DFT results

Task: estimate the r2SCAN result for cubic SrLi2NaH6 (space group Fm-3m, No. 225).
Answer: formation energy per atom -0.26 eV/atom

Q: What does a learned potential, which relaxed it where DFT didn't give for monoclinic HgCuO2 (space group P21/c, No. 14)?
A: The volume after relaxation with a machine-learning potential only is 12.58 Å³ per atom, the MLFF formation energy at the MLFF-optimized geometry is -0.571 eV/atom and the energy above hull after MLIP-only relaxation is 37 meV atom⁻¹.